Calculated properties

DFT-HSE06 gives a Mn_Si center in 3C-SiC (3C polytype, charge -2, spin 5/2, about Td symmetry, nucleus: Si with 4 C at 1.82 to 1.90 Å, 3.08 Å from the atom with the most spin, mean of 12 alike) a spin-up minus spin-down electron count in the atom's Voronoi cell of 0.024 electrons, a net s-electron spin within the atom's projector augmented-wave sphere of 0.003 electrons, a Np↑ − Np↓ in the atom's PAW sphere of 0.003 electrons and a d-projected spin magnetization within the atom's PAW sphere of 0.005 electrons. DFT-HSE06 predicts that the Sc_Hf-Y_Hf associate in monoclinic HfO2 (P21/c, no. 14) (charge -1, spin 1/2, about C1 symmetry, nucleus: Sc with 7 O at 2.06 to 2.26 Å, part of the defect, 2.15 Å from the atom with the most spin) (remark: this charge is never the stable one) has a spin-up minus spin-down electron count in the atom's Voronoi cell of -0.011 electrons, a net s-electron spin within the atom's projector augmented-wave sphere of -0.001 electrons, a Np↑ − Np↓ in the atom's PAW sphere of -0.002 electrons and a d-projected spin magnetization within the atom's PAW sphere of -0.011 electrons.